First-principles data

Q: What does LAK ΔSCF on r2SCAN geometries give for an In atom (neighbours O at 2.08, 2.10, 2.19, 2.20, 2.21 and 2.56 Å; nearest metal In at 3.26 Å) in low-density non-crystalline InGaZnO4 (mass density 5.53 g/cm³) (pristine, quenched model 5) (remark: not checked against measurements; a learned potential made the glass)?
A: The core-level In 3d binding-energy shift (relative to its element's mean in the defect-free film) is -0.42 eV.